Simulation summary

compound & space group & system & method & remark & result \\
\hline
indium metal & I4/mmm & (001) face, 11.2 Å thick film & r2SCAN meta-GGA & - & mean distance to the nearest neighbour 3.328 Å; distance between the film's outermost nuclei 9.287 Å; shortest distance between two atoms 3.320 Å \\
MgAl2Si2 & P-3m1 & (11-20) surface, 8.1 Å film & GGA-PBEsol & - & mean distance to the nearest neighbour 2.540 Å; distance between the film's outermost nuclei 6.504 Å; shortest distance between two atoms 2.477 Å \\
elemental selenium & Pbam & (110) face, 7.2 Å thick film & GGA-PBEsol & doubtful: differences from other cells or methods may come from unequal k-meshes, smearings or other settings & mean distance to the nearest neighbour 2.385 Å; distance between the film's outermost nuclei 5.755 Å; shortest distance between two atoms 2.376 Å \\
awaruite (Ni$_3$Fe) & - & (111) face, 4.1 Å thick film & GGA-PBE & - & mean distance to the nearest neighbour 2.420 Å; distance between the film's outermost nuclei 1.982 Å; shortest distance between two atoms 2.420 Å \\
Y2GeI2 & R-3m & sheet, 3 layers & PBE+D3(BJ) & - & mean distance to the nearest neighbour 2.979 Å; height between the outermost atoms 28.06 Å; mean spacing of the layers 10.47 Å \\
Zr$_2$GaSb & Amm2 & (010) face, 3.9 Å thick film & GGA-PBEsol & - & mean distance to the nearest neighbour 2.746 Å; distance between the film's outermost nuclei 2.962 Å; shortest distance between two atoms 2.655 Å \\
YPbPS & P4/mmm & (110) face, 5.8 Å thick film & GGA-PBE & - & mean distance to the nearest neighbour 2.745 Å; distance between the film's outermost nuclei 2.839 Å; shortest distance between two atoms 2.652 Å \\
Cd$_2$Zn$_2$SeTe$_3$ & R3m & (11$\bar{2}$0) face, 8.9 Å thick film & GGA-PBE & - & mean distance to the nearest neighbour 2.638 Å; distance between the film's outermost nuclei 7.602 Å; shortest distance between two atoms 2.617 Å \\
monoclinic AlGaO$_3$ & - & (100) face, 5.9 Å thick film & GGA-PBE & - & mean distance to the nearest neighbour 1.855 Å; distance between the film's outermost nuclei 4.063 Å; shortest distance between two atoms 1.832 Å \\
θ-TaN & P-6m2 & (11-20) surface, 4.4 Å film & r2SCAN meta-GGA & - & mean distance to the nearest neighbour 2.114 Å; distance between the film's outermost nuclei 2.797 Å; shortest distance between two atoms 2.069 Å \\
chalcopyrite-type zinc silicon diphosphide & - & (110) face, 17.2 Å thick film & GGA-PBE & - & mean distance to the nearest neighbour 2.277 Å; distance between the film's outermost nuclei 16.11 Å; shortest distance between two atoms 2.153 Å \\
MoIr$_3$ & Pm$\bar{3}$m & (111) face, 8.9 Å thick film & GGA-PBEsol & - & mean distance to the nearest neighbour 2.614 Å; distance between the film's outermost nuclei 6.564 Å; shortest distance between two atoms 2.559 Å \\
Ti$_2$AlC MAX phase & P6$_3$/mmc & (11$\bar{2}$0) face, 6.1 Å thick film & GGA-PBE & - & mean distance to the nearest neighbour 2.208 Å; distance between the film's outermost nuclei 4.462 Å; shortest distance between two atoms 1.991 Å \\
β-cobalt monoaluminide & - & (110) face, 8.1 Å thick film & GGA-PBE & - & mean distance to the nearest neighbour 2.437 Å; distance between the film's outermost nuclei 6.233 Å; shortest distance between two atoms 2.408 Å \\
germanium monophosphide & C2/m & 2D form, layer count 2 & PBE+D3(BJ) & - & mean distance to the nearest neighbour 2.360 Å; height between the outermost atoms 11.04 Å; mean spacing of the layers 6.107 Å \\
magnesium monosulfide & P6$_3$mc & (10$\bar{1}$0) face, 3.4 Å thick film & DFT-LDA & - & mean distance to the nearest neighbour 2.331 Å; distance between the film's outermost nuclei 3.078 Å; shortest distance between two atoms 2.327 Å \\